Computed values

| Compound | Symmetry | System | Method | Surface energy σ [J m⁻²] |
|---|---|---|---|---|
| RbK2P(110) surface | #225 | 14.0-Å-thick slab | HSE06 | 0.3 |